compound & space group & functional & remark & result & measured \\
\hline
V8GaC4 & P-3m1 & DFT-r2SCAN & - & density 6.05 g/cm³; energy above competing phases 43 meV/atom; cohesive energy 5.97 eV/atom; states at Fermi level 0.39 per eV per atom & - \\
Sr2CrZrO6 & I4/m & DFT-HSE06 & - & largest atomic moment 1.66 μB; magnetisation 0.00 T; lead of parallel spins over the best other order -10 meV per magnetic atom & - \\
LiMoN2 & R3m & DFT-r2SCAN & - & density 5.65 g/cm³; cohesive energy 4.82 eV/atom; states at Fermi level 0.59 per eV per atom & - \\
KPd5As3 & Cmcm & RPBE & −0.08 eV on another face & adsorption energy of H by RPBE -0.59 eV & - \\
RbMgAuS2 & Cmme & DFT-r2SCAN & - & magnetic moment 0.0 μB/atom & - \\
Sc5Ti3N8 & R-3m & r2SCAN+rVV10 & - & density 4.76 g/cm³; energy above competing phases 4 meV/atom; cohesive energy 6.81 eV/atom; states at Fermi level 0.27 per eV per atom & - \\
bcc cobalt metal (211) & - & RPBE & - & work function 4.5 eV & Co (hcp, P63/mmc): work function 5 eV \\
Na2Ba2Mg15 & R-3m & r2SCAN+rVV10 & - & density 2.19 g/cm³; energy above competing phases 28 meV/atom; cohesive energy 1.83 eV/atom; states at Fermi level 0.52 per eV per atom & - \\
Rh4Al13 & C2/m & DFT-r2SCAN & - & magnetic moment 0.0 μB/atom & - \\
ThCo2Ge2 & I4/mmm & DFT-r2SCAN & - & energy of the cheapest swap of two unlike atoms 2.05 eV & - \\
Ba8HfTi7O24 & I4mm & r2SCAN+rVV10 & - & magnetic moment 0.0 μB/atom & - \\
YCuSi2 & Cmcm & DFT-r2SCAN & - & volume 17 Å³/atom & - \\